Simulation summary

According to HSE06 hybrid DFT, Ta2VMo [Fm-3m, #225] has a computed energy band gap of 0.00 eV. According to HSE06 hybrid DFT, In3As2Sb [P31m, #157] has a computed energy band gap of 0.00 eV. At the r²SCAN+SOC level, HfPbO4 [P-42_1m, #113] (at the lattice parameters of HfSnO4) shows a computed energy band gap of 2.20 eV. According to BLYP, BaZrAsPO8 [Cm, #8] ((001) plane strained biaxially by -2.4%, remaining dimensions unchanged) has a computed energy band gap of 4.08 eV.